First-principles data

PBEsol predicts that Ag3Cu2NiSn2 (Pm) (+3% biaxial strain in the (001) plane) has a largest Ni–ligand distance in the first coordination shell of 3.228 Å and a perpendicular strain ε_⊥ along the (001) normal of -2.905 %. PBEsol gives Ag1 Al4 Ni3 (Cmmm) (ε_biax = +0.75% in the (001) plane) a largest Ni–ligand distance in the first coordination shell of 3.153 Å and a perpendicular strain ε_⊥ along the (001) normal of -0.734 %. PBEsol predicts that Ge1 Ni2 Pt2 Si3 (Pm) (ε_biax = -1.6% in the (001) plane) has a largest Ni–ligand distance in the first coordination shell of 2.967 Å and a perpendicular strain ε_⊥ along the (001) normal of 1.815 %. PBEsol predicts that Fe1 Ni2 Pt1 (Pmmm) (ε_biax = -0.8% in the (001) plane) has a largest Ni–ligand distance in the first coordination shell of 2.810 Å and a perpendicular strain ε_⊥ along the (001) normal of 0.813 %. PBEsol gives MgNi2P (Pnma) (-0.5% uniaxial strain along [001]) a largest Ni–ligand distance in the first coordination shell of 2.820 Å and a mean transverse strain ε_trans of 0.150 %. r²SCAN predicts that Ge1 Ni2 Si1 Ti2 (P2_1/m) (ε_biax = -0.5% in the (010) plane) has a largest Ni–ligand distance in the first coordination shell of 2.964 Å and a perpendicular strain ε_⊥ along the (010) normal of 0.469 %. PBEsol gives Co1 Cu1 Ni2 (P2/m) (ε_biax = -3.6% in the (010) plane) a largest Ni–ligand distance in the first coordination shell of 2.519 Å. PBE gives Co4NiSi10 (C2/m) (-1.2% uniaxial strain along [010]) a largest Ni–ligand distance in the first coordination shell of 2.359 Å and a mean transverse strain ε_trans of 0.391 %. PBE gives Ni3Sn4 (C2/m) (at 6 GPa) a largest Ni–ligand distance in the first coordination shell of 2.725 Å and a relative volume change of -5.229 %. PBE predicts that Ni5 S8 (C2/m) (ε_biax = -2% in the (001) plane) has a largest Ni–ligand distance in the first coordination shell of 2.608 Å and a perpendicular strain ε_⊥ along the (001) normal of 1.336 %. r²SCAN predicts that CoPdNiSi6 (Imm2) (-1.6% uniaxial strain along [010]) has a largest Ni–ligand distance in the first coordination shell of 2.342 Å and a mean transverse strain ε_trans of 0.658 %. LDA gives Co4 Mo1 Ni2 Ta1 (Amm2) a largest Ni–ligand distance in the first coordination shell of 2.612 Å. PBE predicts that Fe1 Ni2 Pt3 (Pmmm) (ε_biax = +1% in the (001) plane) has a largest Ni–ligand distance in the first coordination shell of 2.745 Å and a perpendicular strain ε_⊥ along the (001) normal of -0.733 %. PBEsol gives Pd2NiPtGe4 (Pm) (-3% biaxial strain in the (100) plane) a largest Ni–ligand distance in the first coordination shell of 2.515 Å and a perpendicular strain ε_⊥ along the (100) normal of 3.696 %. PBEsol predicts that ordered NiGe0.5Si0.5 (Pmn2_1) has a largest Ni–ligand distance in the first coordination shell of 2.840 Å. PBE predicts that B4 Fe3 Ni1 (Cm) (+1% uniaxial strain parallel to [100]) has a largest Ni–ligand distance in the first coordination shell of 2.245 Å and a mean transverse strain ε_trans of -0.298 %. r²SCAN predicts that In2 Ni3 Sb2 (C2/m) (ε_biax = +3% in the (001) plane) has a largest Ni–ligand distance in the first coordination shell of 3.015 Å and a perpendicular strain ε_⊥ along the (001) normal of -2.415 %. PBEsol predicts that Co1 Ni1 Si4 (C2/m) (-1.2% uniaxial strain parallel to [100]) has a largest Ni–ligand distance in the first coordination shell of 2.338 Å and a mean transverse strain ε_trans of 0.332 %. PBEsol gives MnP-type NiSi (Pnma) (-2% biaxial strain in the (010) plane) a largest Ni–ligand distance in the first coordination shell of 2.649 Å and a perpendicular strain ε_⊥ along the (010) normal of 2.388 %. PBEsol predicts that Ni3 Pd1 Si4 (Pm) (ε_biax = +1.5% in the (001) plane) has a largest Ni–ligand distance in the first coordination shell of 2.781 Å and a perpendicular strain ε_⊥ along the (001) normal of -1.441 %. PBEsol gives Co1 Mn1 Ni6 (Pmm2) (+2% uniaxial strain parallel to [010]) a largest Ni–ligand distance in the first coordination shell of 2.580 Å and a mean transverse strain ε_trans of -0.589 %. PBE predicts that Fe7 Ni1 (C2/m) (+0.8% uniaxial strain parallel to [100]) has a largest Ni–ligand distance in the first coordination shell of 2.494 Å and a mean transverse strain ε_trans of -0.200 %. PBE predicts that Co1 Fe1 Ni1 Pt1 (Pmmm) has a largest Ni–ligand distance in the first coordination shell of 2.616 Å. PBE predicts that Ni3 Pt1 Si4 (Pm) (ε_biax = +2.4% in the (010) plane) has a largest Ni–ligand distance in the first coordination shell of 2.822 Å and a perpendicular strain ε_⊥ along the (010) normal of -3.016 %. PBE gives YHfCoNi (Pmc21) (+0.8% uniaxial strain along [100]) a largest Ni–ligand distance in the first coordination shell of 2.810 Å and a mean transverse strain ε_trans of -0.341 %. PBEsol predicts that Hf3 Ni2 Si3 (Cmcm) (ε_biax = -2% in the (001) plane) has a largest Ni–ligand distance in the first coordination shell of 2.353 Å and a perpendicular strain ε_⊥ along the (001) normal of 1.461 %. r²SCAN gives Li1 Ni1 O7 P2 (C2) (ε_biax = -1.6% in the (100) plane) a largest Ni–ligand distance in the first coordination shell of 2.092 Å and a perpendicular strain ε_⊥ along the (100) normal of 1.222 %. PBE+D3(BJ) predicts that Ni1 Sb1 Te4 (P2/m) (-1.6% uniaxial strain parallel to [100]) has a largest Ni–ligand distance in the first coordination shell of 2.634 Å. PBE predicts that Co1 Ni3 Pt4 Si8 (Pm) (+1.6% uniaxial strain parallel to [001]) (remark: doubtful: the result may have an error that comes from the set-up or the analysis) has a largest Ni–ligand distance in the first coordination shell of 2.801 Å. PBE gives Bi2 Ni1 (C2/m) (ε_biax = -2.4% in the (001) plane) a largest Ni–ligand distance in the first coordination shell of 2.979 Å and a perpendicular strain ε_⊥ along the (001) normal of 2.152 %. PBE predicts that B1 Co1 Ni1 (Ima2) has a largest Ni–ligand distance in the first coordination shell of 2.685 Å. PBE predicts that Ni2Cu3Al (Pm) (-1.2% biaxial strain in the (001) plane) has a largest Ni–ligand distance in the first coordination shell of 2.633 Å and a perpendicular strain ε_⊥ along the (001) normal of 0.843 %.